Simulation summary

Formula; Case; Theory; Nearest-neighbor O-Cu distance (shortest) [Å]; net Bader charge of the O solute atom [e]; Extra boundary-normal displacement of the grains compared with the clean boundary (positive = expansion) [Å]
oxygen impurity at the Σ5 (310)[001] symmetric tilt boundary in fcc copper; interstitial, 2.47 solute atoms/nm²; DFT-r2SCAN; 1.94; -1.16; 0.20